Computed values

| Crystal | System | Functional | Remark | Result |
|---|---|---|---|---|
| amorphous Al₂O₃ with 7.2 OH per 100 Å² of surface | reaction [C6H6N]* + WCl5 → Cl* + [C6H6N]WCl4 at a full inhibitor layer of aniline (bound by aniline + OH* → C6H6N* + H2O; 4.5 per nm²), 10 Pa gas pressure, 1.11 nm² cell | transition-state theory on HSE06-D3(BJ)//r²SCAN+rVV10 | not checked against measurements; one patch of a glass that a learned potential made; the slab has a lower form; the top may be a constrained point on the way into the layer; with estimated vibrations | common logarithm of the rate coefficient for the reverse process (per second) at 400 °C -8.7; log10 γ (γ = reaction probability per collision) at 400 °C -20.6 |
| clean Ru(0001) | reaction Hf(NEtMe)4 → C12H31HfN4* + H* (by C-H scission; Hf(NEtMe)4 = tetrakis(ethylmethylamido)hafnium) at a full inhibitor layer of ethanol (bound by EtOH → C2H5O* + ½ H2; 5.7 per nm²), 10 Pa gas pressure, 1.57 nm² cell | transition-state theory on optB88-vdW//r²SCAN+rVV10 | not checked against measurements; a product has no bond to the surface, and might desorb; an unconfirmed saddle; the inhibitors move aside, over an unknown barrier; with estimated vibrations | common logarithm of the rate coefficient for the reverse process (per second) at 250 °C 9.3 |
| clean W(110) | reaction Hf(NO3)4 → HfN4O12* (with its ring open) at a full inhibitor layer of bis(dimethylamino)dimethylsilane (bound by SiMe2(NMe2)2 → SiC4H12N* + C2H6N*; 1.3 per nm²), 10 Pa gas pressure, 1.48 nm² cell | transition-state theory on optB88-vdW//r²SCAN+rVV10 | not checked against measurements; a product has no bond to the surface, and might desorb; other bonds change too; with estimated vibrations | common logarithm of the rate coefficient for the reverse process (per second) at 250 °C -56.1 |
| bare Mo(110) | reaction MoOF4 → MoOF3* + F* at a full inhibitor layer of butanethiol (bound by BuSH → C4H9S* + ½ H2; 5.9 per nm²), 1.54 nm² cell, gas at 10 Pa | transition-state theory on r²SCAN+rVV10 | not checked against measurements; from a constrained structure, not a true saddle; the inhibitors move aside, over an unknown barrier; the top may be a constrained point on the way into the layer; with estimated vibrations | common logarithm of the rate coefficient for the reverse process (per second) at 400 °C -0.5 |
| amorphous SiO2 with 4.1 OH per nm² | reaction O-H* + Hf(NMe2)4 → O-Hf(NMe2)3* + HNMe2 (Hf(NMe2)4 = tetrakis(dimethylamido)hafnium) at a full inhibitor layer of 2,2,6,6-tetramethyl-3,5-heptanedione (enol) (bound by Hthd + OH* → C11H19O2* + H2O; 1.4 per nm²), less one molecule per cell,, 1.45 nm² cell, gas at 10 Pa | transition-state theory on optB88-vdW//r²SCAN+rVV10 | not checked against measurements; from a constrained structure, not a true saddle; one patch of a glass that a learned potential made; other bonds change too; the slab has a lower form; with estimated vibrations | common logarithm of the rate coefficient for the reverse process (per second) at 250 °C -10.5 |
| amorphous Si₃N₄ with 4.3×10¹⁴ cm⁻² NH₂ and 4.3×10¹⁴ cm⁻² NH | reaction N-H* + Ru(tmm)(CO)3 → N-Ru(CO)3(tmm·H)* (Ru(tmm)(CO)3 = tricarbonyl(trimethylenemethane)ruthenium), 10 Pa gas pressure, 1.16 nm² cell | transition-state theory on rev-vdW-DF2//r²SCAN+rVV10 | this method missed its lab check on sticking probabilities; its edge-sharing tetrahedra may be unusually reactive; one patch of a glass that a learned potential made; the reference surface relaxed to a lower form; the saddle may be that of another motion; the slab has a lower form; with estimated vibrations | common logarithm of the rate coefficient for the reverse process (per second) at 250 °C 6.7 |
| O-covered TiN(111) (1 ML O in the sites the next N layer would occupy), 1/3 of the O carrying H | reaction O-H* + Hf(NO3)4 → O-Hf(NO3)3* + HNO3, 10 Pa gas pressure, 0.93 nm² cell | transition-state theory on rev-vdW-DF2//r²SCAN+rVV10 | this method missed its lab check on sticking probabilities; a lower path may exist | common logarithm of the rate coefficient for the reverse process (per second) at 250 °C 11.2; log10 γ (γ = reaction probability per collision) at 250 °C -4.4 |
| clean Cu(111) | reaction HfCp(NMe2)3 → C11H22HfN3* + H* (by C-H scission; HfCp(NMe2)3 = (cyclopentadienyl)tris(dimethylamido)hafnium), 10 Pa gas pressure, 0.88 nm² cell | transition-state theory on rev-vdW-DF2//r²SCAN+rVV10 | this method missed its lab check on sticking probabilities | common logarithm of the rate coefficient for the reverse process (per second) at 250 °C 11.3; log10 γ (γ = reaction probability per collision) at 250 °C -2.5 |
| amorphous HfO₂ with 6.7 OH per 100 Å² of surface | reaction O-H* + RuO4 → O-RuO3(OH)*, 10 Pa gas pressure, 1.19 nm² cell | transition-state theory on rev-vdW-DF2//r²SCAN+rVV10 | this method missed its lab check on sticking probabilities; one patch of a glass that a learned potential made | common logarithm of the rate coefficient for the reverse process (per second) at 250 °C 9.9 |
| wurtzite CoO(0001) with 5.7 bridging OH per nm² (a model of cobalt's native oxide) | reaction HfCl4 → HfCl3* + Cl*, 1.40 nm² cell, gas at 10 Pa | transition-state theory on optB88-vdW//r²SCAN+rVV10 | r2SCAN+rVV10 missed its lab check on sticking probabilities; this method nearly closes the oxide's gap | common logarithm of the rate coefficient for the reverse process (per second) at 250 °C 5.0; log10 γ (γ = reaction probability per collision) at 250 °C 0.0 |
| clean Co(0001) | reaction C6H6N* + H2 → aniline + H* at a full inhibitor layer of aniline (bound by aniline → C6H6N* + ½ H2; 2.0 per nm²), 10 Pa gas pressure, 1.47 nm² cell | transition-state theory on rev-vdW-DF2//r²SCAN+rVV10 | r2SCAN+rVV10 missed its lab check on layers' densities and losses | common logarithm of the rate coefficient for the reverse process (per second) at 250 °C 3.7; Arrhenius activation energy of the gaseous product's desorption step, 250 °C 1.30 eV; lg(k_des/s⁻¹) for gaseous product desorption, T = 250 °C 6.0; log10 γ (γ = reaction probability per collision) at 250 °C -6.2 |